First-principles data

monoclinic SrSbSeF in C2/m, #12, wavelength: 1042, thickness: 10
functional: r²SCAN
optical reflectivity at a wavelength of 1042 nm: 61 %
negative of the ratio of the real to the imaginary part of the permittivity at 1042 nm: 0.13
L* value: 68
CIE a*: 18
colour coordinate b*: 10
chroma C*: 21